r2SCAN on HSE06 geometries predicts that Al on Y's site in cubic Y2O3 (space group Ia-3) (charge -1, spin 1/2, on the Y site with 6 O at a mean 2.28 Å, about C1 symmetry, nucleus: Y with 6 O at 2.22 to 2.38 Å, 3.83 Å from the atom with the most spin) (remark: hardly checked against measurements for such a metal; the orbital term is left out, and may be large; the isotropic part lacks core polarization) has an isotropic ⁸⁹Y hyperfine coupling a of -12.6 MHz and an axial ⁸⁹Y hyperfine coupling b (A∥ = a + 2b) of -2.06 MHz.
TASK on r2SCAN geometries gives Te-substituted AlP (F-43m, 1.56% Te occupancy on the P site, 3.8×10²⁰ cm⁻³) (regularly spaced neutral dopants, constrained to the pristine r2SCAN cell, no SO coupling) (remark: the same calculation in HSE06 missed its lab check) a calculated change in the band gap on doping (between the host-like band edges) of -0.035 eV.
r2SCAN ΔSCF predicts that Al on In's site next to Zn on In's site in bixbyite In2O3 (space group Ia-3) (charge -1, on the In site with 6 O at 2.18 Å and the In site with 6 O at 2.13 to 2.23 Å, atom: Zn with 6 O at 2.06 to 2.35 Å, part of the defect) (remark: such values missed their lab check, which had only other elements) has a core-level Zn 2p binding-energy shift (relative to Zn on In's site at charge -1) of 0.14 eV, an initial-state part of the Zn 2p shift (relative to Zn on In's site at charge -1) of 0.16 eV and a final-state (screening) part of the Zn 2p shift (relative to Zn on In's site at charge -1) of -0.02 eV.
r2SCAN+rVV10 gives an isolated Sb adatom at the B-type step (triangular microfacet) on Hf(0001) (remark: this method missed its lab check on barriers; the slab's magnetism may be an artefact) a hopping barrier on the upper terrace of 0.091 eV, a hopping barrier along the step's foot of 0.515 eV, a Ehrlich-Schwoebel barrier by a hop (descent saddle less terrace saddle) of 0.642 eV and a Ehrlich-Schwoebel barrier by exchange (descent saddle less terrace saddle) of 0.088 eV.
r2SCAN predicts that a Ga atom (bonded to 4 O at 1.82 to 1.86 Å) in amorphous In-Ga-Zn oxide (In:Ga:Zn = 3:2:1) (defect-free, quenched sample 4) (remark: such values missed their lab check; a learned potential made the glass) has a quadrupole coupling C_Q of ⁷¹Ga of -16.1 MHz and a field-gradient asymmetry η of 0.69.
detailed balance with unit sticking on optB88-vdW//rev-vdW-DF2 gives Al(N(CH3)2)3 adsorbed on Al/Ru-terminated RuAl(110) (remark: the same calculation in rev-vdW-DF2 missed its lab check on binding energies) a log10 of the desorption rate constant in s⁻¹ (200 °C) of -10.8, a log10 of the desorption rate constant in s⁻¹ (300 °C) of -5.4 and a log10 of the desorption rate constant in s⁻¹ (400 °C) of -1.6.
RPBE//rev-vdW-DF2 gives cyclo[C(O)CHCH2CHCHCHCHCH](ads) + O(ads) → cyclo[C(O)CCH2CHCHCHCHCH](ads) + OH(ads) on Rh(100) (remark: not checked against measurements) a reaction energy (each species adsorbed separately) of 0.43 eV.
ωB97X-D3(BJ) gives gaseous Co(NH2)(cod)⁺ (quartet, cation of: amido(1,5-cyclooctadiene)cobalt) a Hirshfeld charge on the Co atom of 0.43 e, a Hirshfeld charge on the amido ligand of -0.06 e, a Hirshfeld charge on the 1,5-cyclooctadiene ligand of 0.63 e, a Hirshfeld spin population on the Co atom of 2.52, a Hirshfeld spin population on the amido ligand of 0.38 and a Hirshfeld spin population on the 1,5-cyclooctadiene ligand of 0.11.